Calculated properties

formula; symmetry; case; method; remark; defect's donor level by HSE06, below the conduction-band bottom [eV]; defect's deepest level by HSE06, from the nearer band edge [eV]
orthorhombic KLuSnO₄; Pnma, No. 62; H interstitial; a hydrogen-like model (on r2SCAN+rVV10's band mass); a hydrogen-like estimate; 0.05; 0.05